With r2SCAN+U, we obtain for B₂NiO₆Sn (R-3) a mean spins with what they induce (Ni) of 2 μB.